Computed values

compound, method, remark, first-neighbor distance to Rh at the foot of the step [Å], Bader partial charge at the base of the step [e], unsigned Hirshfeld atomic spin moment at the foot of the step [μB]
single Rh adatom at an A-type step on Rh(111) with Al in every other edge site, DFT (PBEsol), the added element's arrangement is assumed, 2.51, -0.36, 0.00